First-principles data

Calculations on Hf2NbSnS8 in P2/m (-1% uniaxial strain along [001]) with rVV10 yield a density of states within about 0.4 eV of the Fermi level of 0.280 states/eV per atom, an energy relative to the unstrained cell of 0.798 meV/atom and a uniaxial stress, positive in tension of -1.067 GPa. With DFT (PBEsol), we obtain for Cu3CoMg2O6 in Pm, #6 (spins parallel) a density of states within about 0.4 eV of the Fermi level of 0.558 states/eV per atom, a spin polarisation near the Fermi level of -33.92 % and a largest spin moment on one atom of 1.702 μB. With DFT (PBEsol), we obtain for In8RhLa2 in P4/mmm, #123 (+2.25% shear strain between [001] and [110]) a density of states within about 0.4 eV of the Fermi level of 0.416 states/eV per atom, an energy relative to the unstrained cell of 1.496 meV/atom and a shear stress of 0.876 GPa. With HSE06 hybrid DFT, we obtain for In2B4PSb5 in P3m1, #156 (+1.5% biaxial strain in the (0001) plane) a density of states within about 0.4 eV of the Fermi level of 0.267 states/eV per atom. With BEEF-vdW, we obtain for ReTiV2S8 in Pmm2, #25 (Pmm2 order with 57% unlike pairs) a density of states within about 0.4 eV of the Fermi level of 0.266 states/eV per atom, a spin polarisation near the Fermi level of 37.12 % and a largest spin moment on one atom of 0.826 μB. With SG4, we obtain for ordered Nb3As0.75P0.25 in Fm-3, #202 (on the lattice of V12As3P) (remark: doubtful: the average over energy may be far from the value at the Fermi level itself, and can even change the other way) a density of states within about 0.4 eV of the Fermi level of 0.514 states/eV per atom. Calculations on VFe2C in Pna21 (-2.25% uniaxial strain along [100]) with BEEF-vdW yield a density of states within about 0.4 eV of the Fermi level of 0.895 states/eV per atom, a spin polarisation near the Fermi level of -21.51 % and a largest spin moment on one atom of 1.111 μB. Calculations on Au4PtCr3 in P2/m, #10 (-1.2% uniaxial strain along [100]) with DFT (PBEsol) yield a density of states within about 0.4 eV of the Fermi level of 0.686 states/eV per atom, a largest spin moment on one atom of 3.359 μB, an energy relative to the unstrained cell of 2.157 meV/atom and a uniaxial stress, positive in tension of -3.031 GPa. With DFT (PBEsol), we obtain for Au15Pt in P-6m2, #187 a density of states within about 0.4 eV of the Fermi level of 0.330 states/eV per atom. With r2SCAN meta-GGA, we obtain for Ti3Ag3Au in Amm2 a density of states within about 0.4 eV of the Fermi level of 0.521 states/eV per atom, a spin polarisation near the Fermi level of 8.87 % and a largest spin moment on one atom of 0.616 μB. Calculations on ordered As2Se0.5S0.5 in P-3m1, #164 with optPBE-vdW yield a density of states within about 0.4 eV of the Fermi level of 0.446 states/eV per atom. Calculations on NbMoCo in P2/m with HSE06 hybrid DFT yield a density of states within about 0.4 eV of the Fermi level of 0.784 states/eV per atom. Calculations on YZnPb in P63/mmc (-2.25% biaxial strain in the (11-20) plane, other dimensions held) with r2SCAN meta-GGA yield a density of states within about 0.4 eV of the Fermi level of 0.165 states/eV per atom, an energy relative to the unstrained cell of 12.24 meV/atom and a mean in-plane stress, positive in tension of -3.798 GPa. With optB88-vdW, we obtain for Al3CuLiNiZr3 in P-62c, #190 (at 6 GPa) a density of states within about 0.4 eV of the Fermi level of 0.624 states/eV per atom. Calculations on VZr3S2Se6 in P3m1, #156 with rev-vdW-DF2 yield a density of states within about 0.4 eV of the Fermi level of 0.360 states/eV per atom, a spin polarisation near the Fermi level of 55.26 % and a largest spin moment on one atom of 1.290 μB. Calculations on VMo3Se7Te in P3m1 with optB88-vdW yield a density of states within about 0.4 eV of the Fermi level of 0.194 states/eV per atom, a spin polarisation near the Fermi level of -24.74 % and a largest spin moment on one atom of 0.930 μB. Calculations on Al3Mn4Hf2 in P-3m1, #164 (spins ferromagnetic) with r2SCAN meta-GGA yield a density of states within about 0.4 eV of the Fermi level of 0.549 states/eV per atom, a spin polarisation near the Fermi level of -42.01 % and a largest spin moment on one atom of 2.296 μB. With r²SCAN+D3(BJ)-ATM+SOC, we obtain for GaAl2Ir3Sr3Ba3 in Cm, #8 (+0.8% uniaxial strain along [010]) a density of states within about 0.4 eV of the Fermi level of 0.766 states/eV per atom. Calculations on Sb5AlN3As3 in P3m1, #156 with r²SCAN+D3(BJ) yield a density of states within about 0.4 eV of the Fermi level of 0.346 states/eV per atom. Calculations on In2Ni5 in Cccm, #66 (+1.5% biaxial strain in the (001) plane) with r2SCAN meta-GGA yield a density of states within about 0.4 eV of the Fermi level of 0.982 states/eV per atom, an energy relative to the unstrained cell of 4.862 meV/atom and a mean in-plane stress, positive in tension of 3.686 GPa. With DFT (PBEsol), we obtain for Cu4P6N12O in I-43m a density of states within about 0.4 eV of the Fermi level of 0.519 states/eV per atom, a spin polarisation near the Fermi level of -31.24 % and a largest spin moment on one atom of 0.507 μB. Calculations on Al7Co2Nb2Ta in Cm, #8 with DFT (PBEsol) (remark: doubtful: the average over energy may be far from the value at the Fermi level itself, and can even change the other way) yield a density of states within about 0.4 eV of the Fermi level of 0.667 states/eV per atom. Calculations on Sc2AuIn8 in P4/mmm with DFT-LDA yield a density of states within about 0.4 eV of the Fermi level of 0.461 states/eV per atom. With DFT-LDA, we obtain for NbSiC2 in P3m1, #156 a density of states within about 0.4 eV of the Fermi level of 0.402 states/eV per atom. With r2SCAN meta-GGA, we obtain for Nb2MoAl in P4/mmm a density of states within about 0.4 eV of the Fermi level of 0.664 states/eV per atom and an energy relative to the Fm-3m order of -68.19 meV/atom. Calculations on Si7C5Ge2 in R3m (at 2 GPa) with r²SCAN+rVV10 yield a density of states within about 0.4 eV of the Fermi level of 0.159 states/eV per atom. With r2SCAN meta-GGA, we obtain for FeCu2Al4 in R-3m (R-3m order with 50% unlike pairs) (remark: doubtful: the average over energy may be far from the value at the Fermi level itself, and can even change the other way) a density of states within about 0.4 eV of the Fermi level of 0.400 states/eV per atom. With DFT-LDA, we obtain for Zr2Si in Pnma, #62 a density of states within about 0.4 eV of the Fermi level of 1.013 states/eV per atom. Calculations on Cu2LaO4 in I41/a, #88 with r2SCAN meta-GGA (remark: doubtful: the cell's symmetry or starting geometry may have kept it from a lower structure) yield a density of states within about 0.4 eV of the Fermi level of 0.215 states/eV per atom and a spin polarisation near the Fermi level of 79.84 %. With r2SCAN meta-GGA, we obtain for NiCo5Fe6 in Immm, #71 a density of states within about 0.4 eV of the Fermi level of 0.619 states/eV per atom, a spin polarisation near the Fermi level of -57.25 % and a largest spin moment on one atom of 3.106 μB. Calculations on ZrMn6GaPb5 in P-6m2 with HSE06 hybrid DFT (remark: not the ground state) yield a density of states within about 0.4 eV of the Fermi level of 0.378 states/eV per atom, a spin polarisation near the Fermi level of -13.58 % and a largest spin moment on one atom of 4.305 μB. Calculations on CrCo2 in Pnma with vdW-DF yield a density of states within about 0.4 eV of the Fermi level of 1.079 states/eV per atom.